Computed values

When Zn_5 cluster on the clean Ti-terminated TiN(111) surface (no reaction with the surface) is calculated with RPBE (remark: the same calculation in r2SCAN+rVV10 missed its lab check; a larger cell may hold a lower, longer shape; the slab's magnetism may be an artefact), the energy of the heaped or upright form less the flat-lying form is 0.86 eV.